DFT results

Hf2Sn (I4/mcm) was studied in MACE-MPA-0 (machine-learned potential) (remark: without LO-TO splitting), where its top optical phonon equals 199 cm-1.
germanium disulfide (Fdd2) (+4.5% shear, axes [001] and [010]) was studied in DFT (r2SCAN) (remark: without LO-TO splitting), where its top optical phonon equals 434 cm-1.
Within PET-OMat-S (machine-learned potential), CaSr4Se3S2 (Cm) (remark: without LO-TO splitting) is found to have a top optical phonon of 219 cm-1.
PtPd6Cu (Fm-3m) was studied in SevenNet-l3i5 (machine-learned potential) (remark: without LO-TO splitting), where its top optical phonon equals 198 cm-1.